DFT results

1. bare (110)-oriented tantalum surface, surface Ta atom (bonded to 10 Ta, and to C of the adsorbate; level with the adsorbate-free surface's top heavy atom) beside the adsorbed product of the step GaMe3 → GaMe2* + Me*, adsorbed at an areal density of 0.81/nm²: PBEsol ΔSCF on r2SCAN+rVV10 geometries (remark: its lab check passed, but had no case like this; the product may have lower forms) core-level Ta 4f7/2 binding energy (from the Fermi level, calibrated to one measured line) 22.03 eV, core-level Ta 4f7/2 binding-energy shift (relative to the substrate's own line) 0.46 eV
2. bare cubic TaN(100), distorted, surface Ta atom (bonded to 5 N, and to C of the adsorbate; 0.5 Å below the adsorbate-free surface's top heavy atom; one of 4 alike) beside intact adsorbed MgCp2, coverage 0.65 per nm²: RPBE ΔSCF on r2SCAN+rVV10 geometries (remark: its lab check passed, but had no case like this; the thin slab distorts; the surface is metastable, as it has a lower form; partly dissociated, with a bond stretched by over 18%; the slab is probably too thin, so it may be 0.4 eV off; its calibration, in a metal, may not carry over) core-level Ta 4f7/2 binding energy (from the Fermi level, calibrated to one measured line) 23.58 eV